Computed values

LiF in Fm-3m / HSE06 / calculated bandgap energy 11.61 eV; vs measured: band gap = 14.2 eV
orthorhombic SrRuO3, (001) face, film thickness 11.1 Å / PBE+rVV10L / calculated bandgap energy 0.00 eV; vs measured: bulk SrRuO3 (Pnma): band gap = 0 eV (a metal, no gap)
W2CoPtP2 in Pmn21, (100) surface, 4.0 Å film / PBE / calculated bandgap energy 0.00 eV
ordered Na0.5Li2.5P in P3m1, (11-20) face, film thickness 10.8 Å / HSE06 / calculated bandgap energy 1.84 eV
Hf1 S1 Se1 in P3m1 / PBE0@PBE / calculated bandgap energy 1.99 eV
ordered Al0.25In0.75Sb in P-43m / MS2 / calculated bandgap energy 0.50 eV
S2 Si1, (110)-oriented slab, around 10 angstroms thick, outermost sulfur swapped out for oxygen / LDA / calculated bandgap energy 3.04 eV
Mo3 Sn1, (0001)-oriented slab, around 9 angstroms thick, outermost tin swapped out for silicon / PBEsol / calculated bandgap energy 0.00 eV
rock-salt ZnO, (001) face, film thickness 8.5 Å / HSEsol / calculated bandgap energy 2.40 eV; vs measured: bulk ZnO (phase not stated): band gap = 3.37 eV (intrinsic ZnO)
Ba3 Nb1 O9 Ti2 in P-3m1 / PBEsol / calculated bandgap energy 0.00 eV
Hg1 Mg1 Se3 Zn1 in P1 / HSE06@PBE / calculated bandgap energy 1.67 eV
Ga2 Lu1 O6 Sc1 in Cm / PBEsol0 / calculated bandgap energy 4.91 eV